DFT results

At the DFT (r2SCAN) level, Ru interstitial in a-Ti38B25N37 (seeded in the largest open-volume sites and relaxed, site-averaged) (remark: not checked against measurements; a learned potential made the glass) shows a formation energy in the Ru-rich limit (bulk Ru reference) of 0.57 eV. At the PBE0-D3(BJ) on r2SCAN+rVV10 geometries level, one Cl2 molecule in a-SiO2 after densification (site of lowest insertion energy in one supercell, nearest atom of the unperturbed glass 2.18 Å from its center, tightest contact Cl–O 2.44 Å) (remark: not checked against measurements; the glass is a bond-switching model; for the intact gas, which may also react with the glass) shows a solution energy E_sol (gas-phase reference, negative = bound) of 0.97 eV. According to DFT (r2SCAN), an In atom (neighbours O at 2.05, 2.08, 2.16, 2.22 and 2.25 Å; nearest metal Zn at 3.02 Å; 2.57 Å from the defect) at interstitial H (charge +1; as a hydroxyl; nearest metals In at 2.6 Å, Ga at 2.6 Å, In at 2.6 Å, Ga at 2.6 Å and In at 2.9 Å) in amorphous 2:1:1 indium-gallium-zinc oxide (remark: not checked against measurements; a learned potential made the glass; includes a lasting rearrangement of the glass; without the cell's charged background, about 0.2 eV higher per unit of positive charge; with the core hole its sign may differ) has an initial-state In 1s core-level binding energy shift relative to the In average in the defect-free film of -0.02 eV and an initial-state In 1s core-level shift (CLS) from the same atom's binding energy in the pristine structure of -0.24 eV. At the r2SCAN+rVV10 with HSE06 band edges level, the point defect Y_Sn in alpha-tin monoxide (μ_Y − μ_Y(elemental) = 0 eV, μ_Sn − μ_Sn(elemental) = 0 eV) (remark: an unsure finite-size correction; not checked against measurements) shows a charge-state +1 formation energy (EF at the VB maximum) of -4.07 eV and a formation energy for EF in the middle of the band gap of -3.94 eV. At the LAK on r2SCAN geometries level, a Zn atom (bonded to 4 O at 1.92 to 2.04 Å) in indium zinc oxide (amorphous, 1 In per 3 Zn) (quenched, defect-free, sample ID 2) (remark: such values missed their lab check; a learned potential made the glass) shows a C_Q(⁶⁷Zn) of -20.1 MHz. According to HSE06 ΔSCF on r2SCAN+rVV10 geometries, a surface Mg atom (bonded to 5 O, and to O of the adsorbate; 0.1 Å above the adsorbate-free surface's top heavy atom; one of 2 alike) beside reacted acetic acid (split into C2H3O2 (on Mg) and H (on O)) on clean MgO(100) surface (adsorbed at a surface density of 0.71 × 10¹⁴ per cm²) (remark: its calibration, in a metal, may not carry over; other products may be lower) has a binding energy Eb of the magnesium 2p3/2 level with respect to the vacuum level of the surface without adsorbates (calibrated to one measured line) of 53.84 eV. According to harmonic transition-state theory on r2SCAN+rVV10//rev-vdW-DF2, the reaction Mo(CH3C(O)CHC(CH2)O)* → Mo* + CH3C(O)CHC(CH2)O* on Mo(111) (remark: the same calculation in rev-vdW-DF2 missed its lab check on barriers; the barrier may be far too high, as the path may not begin at the reactant's lowest pose) has a log10 of the forward rate constant in s⁻¹ at 200 °C of 9.2, a log10 of the forward rate constant in s⁻¹ at 300 °C of 10.0, a log10 of the forward rate constant in s⁻¹ at 400 °C of 10.5 and a 300 °C reverse rate constant per site at unit coverages, log10(k/s⁻¹) of 10.9. At the DFT (r2SCAN) level, an O atom (bonded to 3 Ga; 3.97 Å from the defect) at interstitial H (charge -1; as H on metal; nearest metals Ga at 1.6 Å, Ga at 2.1 Å, Ga at 2.8 Å, Ga at 2.8 Å and Ga at 3.5 Å) in amorphous Ga2O3 (remark: not checked against measurements; a learned potential made the glass; usually not the lowest form at this charge; without the cell's charged background, about 0.2 eV higher per unit of positive charge; with the core hole its sign may differ) shows an initial-state O 1s core-level binding energy shift relative to the O average in the defect-free film of 0.03 eV and an initial-state O 1s core-level shift (CLS) from the same atom's binding energy in the pristine structure of -0.41 eV. According to DFT-PBEsol, tungsten cluster (6 atoms) on α-phase Al2O3(0001) (fluorinated, 15.3 μ-F per nm²) (lowest-lying isomer found, unreacted with the support) (remark: the same calculation in r2SCAN+rVV10 missed its lab check; rests on an intact structure that is metastable against reacting with the surface) has a binding energy per atom relative to isolated adatoms (positive = bound) of 5.20 eV, a ΔE for detaching one adatom to infinite separation on the surface of 6.80 eV, a formation energy per atom with respect to bulk metal of 3.93 eV, a binding energy per atom relative to free atoms (positive = bound) of 5.21 eV, a splitting energy into 4-atom + 2-atom adsorbed clusters of 8.42 eV and a splitting energy into 3-atom + 3-atom adsorbed clusters of 8.71 eV. According to PBEsol + Landauer transport, B at the Σ9 (221)[1-10] symmetric tilt grain boundary in fcc Cu (interstitial, 5.21 solute atoms per nm²) (remark: the same calculation in r2SCAN missed its lab check on pure metals' clean boundaries; may not be converged) has an added area-specific resistance vs. the undoped boundary of 0.061 fΩ m², a specific resistance of 0.308 fΩ m², an average probability of electron reflection of 26.0 % and a Landauer–Büttiker conductance per unit area of 0.8441 ×10¹⁵ S/m². At the PBE0-D3(BJ)//ωB97X-D3(BJ) level, the AsHF⁺ + F + 2e⁻ channel in electron ionization of gaseous AsHF2 (remark: not checked against measurements) shows a thermochemical reaction threshold ΔE(0 K) of 13.82 eV. At the LAK ΔSCF on r2SCAN geometries level, an O atom (neighbours Ga at 1.91 Å (which has 4 O), Zn at 1.96 Å (3 O), Zn at 2.07 Å (4 O), Zn at 2.14 Å (4 O); 3.06 Å from the defect) at an O vacancy holding one H (charge -1; as H on metal; the missing O was bonded to 1 Ga and 3 Zn; nearest metals Ga at 1.5 Å, Zn at 1.7 Å, Zn at 1.8 Å, Zn at 2.0 Å and Ga at 3.3 Å) in gallium zinc oxide (amorphous, 1 Ga per 1 Zn) (remark: not checked against measurements; a learned potential made the glass; metals trap two of the electrons, and in HSE06 such forms are almost never as stable as charge +1; without the cell's charged background, about 0.2 eV higher per unit of positive charge) shows a ΔEB(O 1s) with respect to the pristine-film O average of 0.35 eV. According to one-shot HSE06 on r2SCAN+rVV10 orbitals and geometries, a free-standing (001) film of 6 cation layers cut from polar orthorhombic (Pca21) ZrO2 (polar axis c, with 2 × (F⁻ added on the positive face and O replaced by F on the negative face) per 27 Å² cell, faces named by its polarization as cut) (remark: not checked against measurements) has a bulk energy of the parent phase with respect to monoclinic P21/c bulk of 62.4 meV per cation. At the DFT-PBEsol level, Ga8Cu3Lu3 (space group Immm) (relaxed using the r2SCAN functional, a the shortest axis and c the longest) shows a ballistic conductance per unit area across the (111) plane of 0.324 ×10¹⁵ S/m². At the DFT (r2SCAN) level, diffusion of the pair of substitutional Cu and a vacancy on Ti sites along the Σ5 (310)[001] symmetric tilt grain boundary in rock-salt TiN (remark: not checked against measurements) shows an E_seg relative to the same defect in bulk TiN (negative = bound) of -1.55 eV. At the DFT-PBEsol level, AlVNi2 (space group Fm-3m) (remark: not checked against measurements; the phonons aren't converged; the lattice has imaginary phonons at 295 K in one or more functionals) shows a ρ₀λ product (constant mean free path approximation) of 10.2 ×10⁻¹⁶ Ω m². At the r2SCAN-D4//ωB97X-D3(BJ) level, the protonolysis channel of the gas-phase Al(CH3)3 + (CH3)3CNH2 reaction leading to Al((CH3)3CNH)(CH3)2 + CH4 shows a reaction enthalpy ΔHr (298 K) of -101.1 kJ mol⁻¹. At the rev-vdW-DF2 level, Al(CH3)F2* → AlF2* + CH3* on the Al-terminated γ-TiAl (110) surface (remark: this method puts whole depositions too far uphill) shows a reaction energy with each species adsorbed separately of 0.60 eV. According to r2SCAN+SOC, Cu4RbSe3 (space group P4/mmm) (structure optimized with r2SCAN) has a ballistic conductance per unit area across the (001) plane of 0.0797 ×10¹⁵ S/m², a ballistic conductance per unit area across the (100) plane of 0.277 ×10¹⁵ S/m², a ballistic conductance per unit area across the (110) plane of 0.258 ×10¹⁵ S/m², a ballistic conductance per unit area across the (101) plane of 0.263 ×10¹⁵ S/m² and a ballistic conductance per unit area across the (111) plane of 0.252 ×10¹⁵ S/m². At the DFT (r2SCAN) level, an In atom (bonded to 5 O; to 6 O without the defect; 2.65 Å from the defect) at an O vacancy (charge +2; the missing O was bonded to 3 In and 1 Zn; nearest metals In at 2.4 Å, In at 2.6 Å, Zn at 2.6 Å, In at 2.7 Å and In at 3.3 Å) in amorphous 4:1:1 indium-gallium-zinc oxide (remark: such values missed their lab check, which had only other elements; a learned potential made the glass) shows an indium-115 quadrupolar coupling C_Q of 226 MHz and a quadrupole asymmetry parameter η of 0.88. At the optB88-vdW//r2SCAN+rVV10 level, the reaction MoCl5 → MoCl4* + Cl* at a full inhibitor layer of aniline (bound by aniline + OH* → C6H6N* + H2O; 4.2 per nm²) on non-crystalline HfO2 with 6.7 surface OH groups per square nanometer (slab cell with a surface area of 1.19 nm²) (remark: not checked against measurements; an unconfirmed saddle; one patch of a glass that a learned potential made) shows a ΔETS (vs. separated reactants) of 0.95 eV and a transition-state energy difference between the inhibited and uninhibited surfaces (inhibited − uninhibited, each at its best site) of 3.31 eV. According to RPBE on r2SCAN geometries, substitutional Ti on the Al sublattice at an anti-phase boundary on (110) in AlIr (space group Pm-3m) (R = 1/2[1-11], after in-plane sliding away from the ideal structure) (remark: not checked against measurements) has an E_seg at the site nearest the fault plane, negative for binding of -0.296 eV. At the scalar-relativistic CCSD(T) level, a pair of neutral Mn and I atoms in vacuum (lowest state found, referenced to the free atoms) (remark: not checked against measurements) shows an E_int at R = 2.2 Å of -1.268 eV. According to DFT (r2SCAN), Rh on In's site in bixbyite In2O3 (space group Ia-3) (on the 8a site with 6 O neighbours at a mean 2.18 Å) has a net atomic charge of Rh from Bader analysis, defect charge state +3 of 1.92 e, a net atomic charge of Rh from Bader analysis, defect charge state +2 of 1.84 e, a net atomic charge of Rh from Bader analysis, defect charge state +1 of 1.67 e and a net atomic charge of Rh from Bader analysis, defect charge state 0 of 1.39 e. At the DFT (r2SCAN) level, wurtzite AlN with La on 8.33% of the cation sites ((0001) film at -1% biaxial strain, one quasi-random Al44La4N48 cell, lowest unconstrained path found for polarization reversal in 48 formula units) (remark: not checked against measurements) shows a switching barrier Eb of 49.4 meV per formula unit. According to r2SCAN+rVV10 on r2SCAN geometries, one impact of a neutral 5 eV Ar atom on graphite(0001) surface (angle to normal: 60°, impact parameters: 1.42 Å and 1.17 Å (two top-layer C atoms), slab temperature: 0 K, time: at max. force on projectile) (remark: not checked against measurements; one trajectory, not a mean) has a PE vs. resting slab + distant projectile of 0.94 eV. At the ωB97M-V//ωB97X-D3(BJ) level, the gas-phase dissociative electron attachment e⁻ + CF3COF → CF3 + FCO⁻ (much stretched) (parent molecule: trifluoroacetyl fluoride) (remark: not checked against measurements) shows a thermochemical reaction threshold ΔE(0 K) of 1.52 eV. At the r2SCAN ΔSCF on r2SCAN+rVV10 geometries level, a surface Ni atom (bonded to 6 Al and 4 Ni, and to Al of the adsorbate; 0.2 Å below the adsorbate-free surface's top heavy atom) beside intact adsorbed AlHMe2 on clean NiAl(110) surface (adsorbed at a surface density of 1.08 × 10¹⁴ per cm²) (remark: its lab check passed, but had no case like this; partly dissociated, with a bond stretched by over 18%) shows a binding energy of the Ni 2p3/2 photoemission line (zero at the Fermi level, calibrated using one measured line) of 852.89 eV, a ΔBE(Ni 2p3/2) vs. the substrate peak of 0.02 eV, an initial-state term of ΔEB(Ni 2p3/2) relative to the substrate line of -0.03 eV and a relaxation contribution to the Ni 2p3/2 chemical shift with respect to the substrate peak of 0.05 eV. At the PBEsol on rescaled r2SCAN geometries level, S at a vacancy trap on the Sc sublattice of scandium trialuminide (Al3Sc) (space group Pm-3m) (S coordination: 4 Al + 1 Sc) (remark: not checked against measurements) shows a vacancy trapping energy of interstitial sulfur neglecting zero-point energy (positive when trapping is favorable) of 1.98 eV and an energy released when the vacancy captures an interstitial S atom (positive if exothermic, with r²SCAN zero-point correction) of 1.98 eV. At the ωB97M-V//PBE0-D3(BJ) level, the gas-phase reaction SiH3(NHtBu) → SiH3 + NHtBu (remark: not checked against measurements) shows a BDE_298 of 407.6 kJ mol⁻¹, a ΔrG (298 K, 1 bar) of 357 kJ mol⁻¹, a ΔrG (500 K, 1 bar) of 321 kJ mol⁻¹ and a ΔrG (700 K, 1 bar) of 286 kJ mol⁻¹. According to rev-vdW-DF2//r2SCAN+rVV10, the etch reaction LiF(s) + HCOOH(g) → Li(HCOO)(g) + HF(g) of bulk LiF crystal (space group Fm-3m) (remark: only r2SCAN+rVV10 has a lab check's verdict) has an energy of the overall reaction per atom removed of 2.37 eV. At the DFT-PBEsol level, Cu2HfP2 (space group P-3m1) (structure optimized with r2SCAN) shows an average carrier speed at the Fermi level of 6.36 ×10⁵ m/s.